Computed values

r2SCAN+U predicts that orthorhombic OsVO4 (space group Cmmm, No. 65) has a ΔHf of -1.8 eV per atom.
r2SCAN predicts that tetragonal ordered Mg0.5Cd0.5 (space group P4/mmm, No. 123) (spin-orbit: if heavy) has a r2SCAN square-wire resistivity ρ (w = 8 nm, T = 300 K, any SOC correction included) of 13.7 micro-ohm cm.
r2SCANh gives monoclinic ordered ZnI1.5Br1.5 (space group C2, No. 5) a magnetization M of 0.0 μB per atom.
AMSET without the carriers' screening of phonons (r2SCAN's bands fitted to HSE06's, with spin-orbit coupling) predicts that rhombohedral GeS (space group R-3m, No. 166) (temperature: 300, bands: hse06, carriers: holes, doping: 19) has a μh (AMSET, 300 K) of 74 cm²/Vs, a μh (AMSET, 300 K, second-best axis) of 74 cm²/Vs, a ratio of POP to total scattering rate for holes in the pristine crystal at T = 300 K of 67 %, a hole POP scattering rate at 300 K (undoped crystal) of 26.7 per ps, a hole drift mobility μ computed using AMSET at a carrier density of 10¹⁹ cm⁻³ and 300 K of 47 cm²/Vs and an AMSET electrical conductivity at 300 K for a hole concentration of 10¹⁹ cm⁻³ of 75 S/cm. When GeS (orthorhombic, Pnma) is measured, the hole mobility is 90 cm²/(V s).